First-principles data

ordered Na₀.₅Li₀.₅TaO₃ [R3, no. 146] by hybrid DFT (HSE06) → calculated band gap 4.97 eV
In1 Ni2 Y3 [Amm2, no. 38] by DFT (r2SCAN) → volume 22.6 Å³/atom
surface of Cl–Si(O)–CH₂–Si–Br dimers subjected to a strain of +1% by VASP (PBE, half hole) → Si 2p shift of the right atom 0.83 eV
Ba3 La3 Rh11 [P3m1, no. 156] by DFT-PBE → volume 21.2 Å³/atom